DFT results

At the PET-OMat-S (machine-learned potential) level, Pu2Pt2Sn (space group P4/mbm) shows a lowest q = 0 optical phonon frequency ν_opt (minus sign if imaginary) of 49.90 cm^-1. At the PBEsol level, NaLaTa2O6 (space group Fm-3m) shows a lowest q = 0 optical phonon frequency ν_opt (minus sign if imaginary) of -122.4 cm^-1.